Calculations on a Ga atom (bonded to 4 O; 2.77 Å from the defect) at interstitial H (charge -1; as a hydroxyl; nearest metals In at 2.6 Å, Zn at 2.6 Å, In at 2.7 Å, Ga at 2.8 Å and Ga at 3.0 Å) in amorphous indium gallium zinc oxide with an atomic ratio of In:Ga:Zn = 3:2:1 with r2SCAN meta-GGA (remark: not checked against measurements; a learned potential made the glass; it may ionize in a larger cell; metals trap two of the electrons, and in HSE06 such forms are almost never as stable as charge +1; without the cell's charged background, about 0.2 eV higher per unit of positive charge; with the core hole its sign may differ) yield an initial-state gallium 1s core-electron binding energy minus its mean value in the film without defects of -0.17 eV and an initial-state chemical shift of the Ga 1s XPS binding energy from the same atom's defect-free value of 0.10 eV. With r2SCAN meta-GGA, we obtain for a Ga atom (bonded to 4 O; 2.33 Å from the defect) at interstitial H (charge +1; as a hydroxyl; nearest metals Ga at 2.3 Å, Ga at 2.4 Å, Ga at 2.6 Å, Zn at 2.6 Å and Zn at 3.0 Å) in amorphous Ga-Zn oxide (Ga:Zn = 2:1) (remark: not checked against measurements; a learned potential made the glass; without the cell's charged background, about 0.2 eV higher per unit of positive charge; with the core hole its sign may differ) an initial-state gallium 1s core-electron binding energy minus its mean value in the film without defects of 0.24 eV and an initial-state chemical shift of the Ga 1s XPS binding energy from the same atom's defect-free value of 0.08 eV. With r2SCAN meta-GGA, we obtain for a Ga atom (neighbours O at 1.82, 1.85 and 1.94 Å; H at 1.63 Å; nearest metal Ga at 2.92 Å; 1.63 Å from the defect) at an O vacancy holding two H (charge 0; as two H on metals; the missing O was bonded to 2 Ga and 1 Zn; nearest metals Ga at 1.8 Å, Zn at 2.0 Å, Zn at 3.0 Å, Zn at 3.1 Å and Ga at 3.2 Å) in amorphous Ga-Zn oxide (Ga:Zn = 1:1) (remark: not checked against measurements; a learned potential made the glass; includes a lasting rearrangement of the glass; with the core hole its sign may differ) an initial-state gallium 1s core-electron binding energy minus its mean value in the film without defects of 0.28 eV and an initial-state chemical shift of the Ga 1s XPS binding energy from the same atom's defect-free value of 0.13 eV. Calculations on a Ga atom (bonded to 4 O; 3.15 Å from the defect) at interstitial H (charge +1; as a hydroxyl; nearest metals Ga at 2.3 Å, Ga at 2.6 Å, In at 2.7 Å, Ga at 2.8 Å and In at 3.0 Å) in amorphous indium gallium zinc oxide with an atomic ratio of In:Ga:Zn = 1:2:1 with r2SCAN meta-GGA (remark: not checked against measurements; a learned potential made the glass; without the cell's charged background, about 0.2 eV higher per unit of positive charge; with the core hole its sign may differ) yield an initial-state gallium 1s core-electron binding energy minus its mean value in the film without defects of -0.11 eV and an initial-state chemical shift of the Ga 1s XPS binding energy from the same atom's defect-free value of 0.19 eV. Calculations on a Ga atom (bonded to 5 O; 3.32 Å from the defect) at an O vacancy (charge +2; the missing O was bonded to 1 In, 2 Ga and 1 Zn; nearest metals In at 2.4 Å, Ga at 2.5 Å, Zn at 2.7 Å, Ga at 2.8 Å and Zn at 3.2 Å) in amorphous indium gallium zinc oxide with an atomic ratio of In:Ga:Zn = 1:4:1 with r2SCAN meta-GGA (remark: not checked against measurements; a learned potential made the glass; includes a lasting rearrangement of the glass; without the cell's charged background, about 0.2 eV higher per unit of positive charge; with the core hole its sign may differ) yield an initial-state gallium 1s core-electron binding energy minus its mean value in the film without defects of -0.33 eV and an initial-state chemical shift of the Ga 1s XPS binding energy from the same atom's defect-free value of -0.26 eV. With r2SCAN meta-GGA, we obtain for a Ga atom (bonded to 5 O; 3.53 Å from the defect) at an O vacancy holding one H (charge -1; as H on metal; the missing O was bonded to 2 In and 1 Ga; nearest metals Ga at 1.8 Å, In at 2.0 Å, In at 2.4 Å, In at 3.4 Å and In at 3.5 Å) in amorphous In-Ga oxide (In:Ga = 2:1) (remark: not checked against measurements; a learned potential made the glass; it may ionize in a larger cell; metals trap two of the electrons, and in HSE06 such forms are almost never as stable as charge +1; includes a lasting rearrangement of the glass; without the cell's charged background, about 0.2 eV higher per unit of positive charge; with the core hole its sign may differ) an initial-state gallium 1s core-electron binding energy minus its mean value in the film without defects of 0.12 eV and an initial-state chemical shift of the Ga 1s XPS binding energy from the same atom's defect-free value of 0.08 eV. Calculations on a Ga atom (bonded to 5 O; 3.75 Å from the defect) at an O vacancy holding one H (charge -1; as H on metal; the missing O was bonded to 3 Ga; nearest metals Ga at 1.4 Å, Ga at 1.9 Å, Ga at 2.0 Å, Ga at 3.2 Å and Ga at 3.5 Å) in amorphous indium-gallium oxide (1:5 In:Ga) with r2SCAN meta-GGA (remark: not checked against measurements; a learned potential made the glass; metals trap two of the electrons, and in HSE06 such forms are almost never as stable as charge +1; without the cell's charged background, about 0.2 eV higher per unit of positive charge; with the core hole its sign may differ) yield an initial-state gallium 1s core-electron binding energy minus its mean value in the film without defects of 0.31 eV and an initial-state chemical shift of the Ga 1s XPS binding energy from the same atom's defect-free value of 0.06 eV. With r2SCAN meta-GGA, we obtain for a Ga atom (bonded to 4 O; 3.24 Å from the defect) at interstitial H (charge +1; as a hydroxyl; nearest metals In at 2.7 Å, In at 2.8 Å, Zn at 2.8 Å, Zn at 2.8 Å and Ga at 3.1 Å) in amorphous In-Ga-Zn oxide (In:Ga:Zn = 2:1:3) (remark: not checked against measurements; a learned potential made the glass; includes a lasting rearrangement of the glass; without the cell's charged background, about 0.2 eV higher per unit of positive charge; with the core hole its sign may differ) an initial-state gallium 1s core-electron binding energy minus its mean value in the film without defects of 0.26 eV and an initial-state chemical shift of the Ga 1s XPS binding energy from the same atom's defect-free value of 0.08 eV. Calculations on a Ga atom (bonded to 5 O; 3.95 Å from the defect) (the lower in shift of 2 such) at an O vacancy holding one H (charge +1; as H on metal; the missing O was bonded to 1 In, 1 Ga and 1 Zn; nearest metals In at 1.7 Å, Zn at 2.1 Å, Ga at 2.4 Å, In at 3.2 Å and In at 3.4 Å) in amorphous indium gallium zinc oxide with an atomic ratio of In:Ga:Zn = 2:3:1 with r2SCAN meta-GGA (remark: not checked against measurements; a learned potential made the glass; includes a lasting rearrangement of the glass; without the cell's charged background, about 0.2 eV higher per unit of positive charge; with the core hole its sign may differ) yield an initial-state gallium 1s core-electron binding energy minus its mean value in the film without defects of -0.07 eV and an initial-state chemical shift of the Ga 1s XPS binding energy from the same atom's defect-free value of -0.09 eV. With r2SCAN meta-GGA, we obtain for a Ga atom (bonded to 4 O; 2.49 Å from the defect) at interstitial H (charge -1; as H on metal; nearest metals Ga at 1.6 Å, Ga at 2.5 Å, Ga at 3.0 Å, Ga at 3.2 Å and Ga at 3.3 Å) in am-Ga₂O₃ (remark: not checked against measurements; a learned potential made the glass; usually not the lowest form at this charge; includes a lasting rearrangement of the glass; without the cell's charged background, about 0.2 eV higher per unit of positive charge; with the core hole its sign may differ) an initial-state gallium 1s core-electron binding energy minus its mean value in the film without defects of -0.13 eV and an initial-state chemical shift of the Ga 1s XPS binding energy from the same atom's defect-free value of 0.01 eV. Calculations on a Ga atom (bonded to 4 O; 2.38 Å from the defect) at interstitial H (charge -1; as a hydroxyl; nearest metals Ga at 2.4 Å, Ga at 2.5 Å, Ga at 2.8 Å, In at 2.9 Å and In at 3.2 Å) in amorphous indium-gallium oxide (1:2 In:Ga) with r2SCAN meta-GGA (remark: not checked against measurements; a learned potential made the glass; metals trap two of the electrons, and in HSE06 such forms are almost never as stable as charge +1; includes a lasting rearrangement of the glass; without the cell's charged background, about 0.2 eV higher per unit of positive charge; with the core hole its sign may differ) yield an initial-state gallium 1s core-electron binding energy minus its mean value in the film without defects of -0.26 eV and an initial-state chemical shift of the Ga 1s XPS binding energy from the same atom's defect-free value of -0.11 eV. With r2SCAN meta-GGA, we obtain for a Ga atom (bonded to 4 O; 3.49 Å from the defect) at an O vacancy (charge +2; the missing O was bonded to 1 Ga and 2 Zn; nearest metals Zn at 2.4 Å, Zn at 2.5 Å, Ga at 3.0 Å, Zn at 3.1 Å and Ga at 3.3 Å) in amorphous indium gallium zinc oxide with an atomic ratio of In:Ga:Zn = 1:1:2 (remark: not checked against measurements; a learned potential made the glass; without the cell's charged background, about 0.2 eV higher per unit of positive charge; with the core hole its sign may differ) an initial-state gallium 1s core-electron binding energy minus its mean value in the film without defects of 0.07 eV and an initial-state chemical shift of the Ga 1s XPS binding energy from the same atom's defect-free value of 0.28 eV. With r2SCAN meta-GGA, we obtain for a Ga atom (bonded to 4 O and 1 H; to 5 O without the defect; 1.56 Å from the defect) at an O vacancy holding one H (charge -1; as H on metal; the missing O was bonded to 2 In and 1 Ga; nearest metals Ga at 1.6 Å, In at 1.6 Å, In at 2.8 Å, Ga at 3.2 Å and Zn at 3.5 Å) in amorphous indium gallium zinc oxide with an atomic ratio of In:Ga:Zn = 2:1:2 (remark: not checked against measurements; a learned potential made the glass; it may ionize in a larger cell; metals trap two of the electrons, and in HSE06 such forms are almost never as stable as charge +1; without the cell's charged background, about 0.2 eV higher per unit of positive charge; with the core hole its sign may differ) an initial-state gallium 1s core-electron binding energy minus its mean value in the film without defects of 0.15 eV and an initial-state chemical shift of the Ga 1s XPS binding energy from the same atom's defect-free value of 0.50 eV. Calculations on a Ga atom (bonded to 4 O; 3.12 Å from the defect) at an O vacancy (charge +2; the missing O was bonded to 2 Ga and 2 Zn; nearest metals Ga at 1.7 Å, Zn at 2.1 Å, Ga at 2.5 Å, Zn at 2.7 Å and Ga at 3.1 Å) in low-density a-InGaZnO₄ (ρ = 4.75 g/cm³) with r2SCAN meta-GGA (remark: not checked against measurements; a learned potential made the glass; includes a lasting rearrangement of the glass; without the cell's charged background, about 0.2 eV higher per unit of positive charge; with the core hole its sign may differ) yield an initial-state gallium 1s core-electron binding energy minus its mean value in the film without defects of 0.12 eV and an initial-state chemical shift of the Ga 1s XPS binding energy from the same atom's defect-free value of 0.26 eV. With r2SCAN meta-GGA, we obtain for a Ga atom (bonded to 4 O; 3.60 Å from the defect) at interstitial H (charge -1; as a hydroxyl; nearest metals Ga at 2.4 Å, Ga at 2.5 Å, Ga at 2.6 Å, Ga at 2.6 Å and Ga at 2.9 Å) in amorphous gallium-zinc oxide (5:1 Ga:Zn) (remark: not checked against measurements; a learned potential made the glass; metals trap two of the electrons; includes a lasting rearrangement of the glass; without the cell's charged background, about 0.2 eV higher per unit of positive charge; with the core hole its sign may differ) an initial-state gallium 1s core-electron binding energy minus its mean value in the film without defects of 0.06 eV and an initial-state chemical shift of the Ga 1s XPS binding energy from the same atom's defect-free value of 0.12 eV. Calculations on a Ga atom (bonded to 4 O; to 5 O without the defect; 3.01 Å from the defect) at interstitial H (charge +1; as a hydroxyl; nearest metals In at 2.5 Å, Ga at 2.7 Å, In at 2.7 Å, In at 2.8 Å and Ga at 2.9 Å) in amorphous In-Ga oxide (In:Ga = 1:1) with r2SCAN meta-GGA (remark: not checked against measurements; a learned potential made the glass; without the cell's charged background, about 0.2 eV higher per unit of positive charge; with the core hole its sign may differ) yield an initial-state gallium 1s core-electron binding energy minus its mean value in the film without defects of -0.16 eV and an initial-state chemical shift of the Ga 1s XPS binding energy from the same atom's defect-free value of 0.14 eV. Calculations on a Ga atom (bonded to 4 O; 3.65 Å from the defect) at interstitial H (charge -1; as H on metal; nearest metals Zn at 1.6 Å, Zn at 1.8 Å, Zn at 3.1 Å, Zn at 3.2 Å and Ga at 3.3 Å) in amorphous Ga-Zn oxide (Ga:Zn = 1:5) with r2SCAN meta-GGA (remark: not checked against measurements; a learned potential made the glass; usually not the lowest form at this charge; without the cell's charged background, about 0.2 eV higher per unit of positive charge; with the core hole its sign may differ) yield an initial-state gallium 1s core-electron binding energy minus its mean value in the film without defects of 0.01 eV and an initial-state chemical shift of the Ga 1s XPS binding energy from the same atom's defect-free value of -0.13 eV. Calculations on a Ga atom (bonded to 5 O; 2.95 Å from the defect) at interstitial H (charge +1; as a hydroxyl; nearest metals Zn at 2.5 Å, In at 2.5 Å, In at 2.8 Å, In at 2.9 Å and Ga at 2.9 Å) in amorphous indium gallium zinc oxide with an atomic ratio of In:Ga:Zn = 3:1:2 with r2SCAN meta-GGA (remark: not checked against measurements; a learned potential made the glass; without the cell's charged background, about 0.2 eV higher per unit of positive charge; with the core hole its sign may differ) yield an initial-state gallium 1s core-electron binding energy minus its mean value in the film without defects of 0.11 eV and an initial-state chemical shift of the Ga 1s XPS binding energy from the same atom's defect-free value of 0.04 eV. With r2SCAN meta-GGA, we obtain for a Ga atom (bonded to 6 O; 3.34 Å from the defect) at an O vacancy holding one H (charge +1; as H on metal; the missing O was bonded to 4 In; nearest metals In at 2.2 Å, In at 2.4 Å, In at 2.6 Å, In at 2.7 Å and Ga at 2.9 Å) in amorphous In-Ga oxide (In:Ga = 3:1) (remark: not checked against measurements; a learned potential made the glass; without the cell's charged background, about 0.2 eV higher per unit of positive charge; with the core hole its sign may differ) an initial-state gallium 1s core-electron binding energy minus its mean value in the film without defects of 0.00 eV and an initial-state chemical shift of the Ga 1s XPS binding energy from the same atom's defect-free value of 0.14 eV. Calculations on a Ga atom (with a share of the trapped electrons; neighbours O at 1.87, 1.94 and 2.11 Å; nearest metal Zn at 2.33 Å; 1.09 Å from the defect) at an O vacancy with one H 3.9 Å away (charge -1; as H on metal; the missing O was bonded to 2 In and 1 Zn; the metals nearest to the vacant site are Ga at 1.1 Å, Zn at 1.8 Å, Zn at 2.0 Å, In at 3.3 Å and Zn at 3.4 Å) in amorphous indium gallium zinc oxide with an atomic ratio of In:Ga:Zn = 3:1:1 with r2SCAN meta-GGA (remark: not checked against measurements; a learned potential made the glass; it may ionize in a larger cell; metals trap two of the electrons, and in HSE06 such forms are almost never as stable as charge +1; without the cell's charged background, about 0.2 eV higher per unit of positive charge; with the core hole its sign may differ) yield an initial-state gallium 1s core-electron binding energy minus its mean value in the film without defects of 0.19 eV and an initial-state chemical shift of the Ga 1s XPS binding energy from the same atom's defect-free value of 0.23 eV.